First-principles data

According to r²SCAN+rVV10, the reaction O-H* + W(NtBu)2(NMe2)2 → O-W(NtBu)2(NMe2)* + HNMe2 (first ligand exchange) on α-cristobalite SiO2(101) with 4.9 Q3 silanols (single Si-OH) per nm² (1.63 nm² cell) has a zero-point correction to Ea from the adsorbed state of -0.07 eV, a ZPE correction to the transition state energy, referenced to the separated reactants of -0.06 eV, a ΔZPE_ads before reaction of 0.01 eV and a ZPE correction to the reaction energy, separated reactants → separated products of 0.00 eV.
At the r²SCAN+rVV10 level, the etch step (*Si)3Si• + HBr(g) → (*Si)3SiBr + H(g) (the dangling bond taking Br from HBr) on Si(111):F with one F per top Si (1.15 nm² cell) shows a zero-point vibrational energy correction to the barrier from the adsorbed state of -0.15 eV, a ZPE correction to the transition-state energy (vs. separated reactants) of -0.12 eV, a zero-point energy correction to the pre-reaction adsorption energy of 0.03 eV and a ZPE correction to the reaction energy (separated reactants → separated products) of -0.13 eV.